Simulation summary

Task: estimate the r2SCAN+D3(BJ) result for Bi2OS2 (space group P4/nmm).
Answer: volume per atom 21.7 Å^3/atom